- low-cristobalite SiO2(101) with 4.9 single silanol groups per square nanometre, reaction O-Co(EtCp)* + H2O → O-Co(OH)* + EtCpH (co-reactant's ligand exchange; following O-H* + Co(EtCp)2 → O-Co(EtCp)* + EtCpH; the grafted Co is bonded to one O and one OH of the surface), A = 1.63 nm² per surface cell: r2SCAN+rVV10 (remark: this method missed its lab check on barriers; a spin crossing wasn't calculated; its electronic state is in doubt) E_a from the adsorbed state 1.00 eV, overall reaction barrier, maximum energy rise from any state to a subsequent state, including product desorption 1.58 eV
- slab of Ge(100)-(2×1) with one SH and one H bonded to every dimer, SH lining one side of the row and H the other, etch step (*Ge)2(*GeH)Ge(SH) + HF(g) → (*Ge)2(*GeH)GeF + H2S(g) (HF replacing SH), at the Ge coordinated before reaction to one S (2.27 Å) and three Ge (2.45, 2.46, 2.51 Å), the 2.27 Å bond breaking, 1.28 nm² cell: HSE06-D3(BJ)//r2SCAN+rVV10 (remark: r2SCAN+rVV10 missed its lab check on barriers) E_a (from the adsorbed state) 1.34 eV, TS energy relative to isolated reactants 0.90 eV, reverse barrier height measured from the adsorbed product state 0.88 eV
- Si(100)-(2×1):Br with one Br per dimer atom, etch step (*Si)2(*SiBr)SiBr + Cl2(g) → (*Si)2SiBrCl + *SiBrCl (Cl2 breaking the Si-Si dimer bond), simulation cell of 1.18 nm²: rev-vdW-DF2//r2SCAN+rVV10 (remark: r2SCAN+rVV10 missed its lab check on barriers; a lower path may exist) E_a (from the adsorbed state) 0.78 eV, TS energy relative to isolated reactants 0.57 eV, reverse activation energy 1.53 eV, overall forward barrier (maximum energy rise between any two states in reaction order) 0.78 eV